DFT results

| Crystal | System | Functional | Remark | Atom-projected weight of Nb at the conduction band edge E_C [%] | Minority-spin CBM minus majority-spin CBM [eV] |
|---|---|---|---|---|---|
| substitutionally Nb-doped MgZnO2 (Pmc21, 6.25% of Zn sites, 1.3×10²¹ cm⁻³) | ordered alloy, periodically repeated neutral dopants, lattice constants fixed at the undoped r2SCAN values, no SOC | r2SCAN meta-GGA | not checked against measurements | 1.7 | 0.045 |